Computed values

With N12, we obtain for Sr2Al3GaSe8 (Pm, No. 6) an electron band mass of 0.57 m0.